{"formula": "monoclinic Lu4Na2Si7CP2N16", "sg": "Cm, no. 8", "xc": "DFT-r2SCAN", "ΔHf [eV atom⁻¹]": -1.29}
{"formula": "monoclinic lanthanum tantalate", "xc": "r²SCANh", "ΔHf [eV atom⁻¹]": -3.55}
{"formula": "Ti2TaN3", "sg": "Immm", "xc": "DFT-r2SCAN", "ΔHf [eV atom⁻¹]": -1.66}
{"formula": "monoclinic zirconium disulfide", "sg": "C2/m, no. 12", "lab value": "ZrS2 (hexagonal, P-3m1): formation enthalpy -577.4 kJ/mol (298 K)", "xc": "r²SCAN+rVV10", "ΔHf [eV atom⁻¹]": -1.77}
{"formula": "monoclinic Al5Cu5SiO12", "sg": "Pm, no. 6", "xc": "r²SCAN+U+rVV10", "ΔHf [eV atom⁻¹]": -2.42}
{"formula": "KB2C4N", "sg": "P1", "xc": "r²SCAN+rVV10", "ΔHf [eV atom⁻¹]": -0.44}
{"formula": "tetragonal Pt6RhGe", "sg": "I-42m, no. 121", "xc": "DFT-r2SCAN", "ΔHf [eV atom⁻¹]": -0.12}
{"formula": "monoclinic Zr8CuN8S5", "sg": "P2/m, no. 10", "xc": "DFT-r2SCAN", "ΔHf [eV atom⁻¹]": -1.79}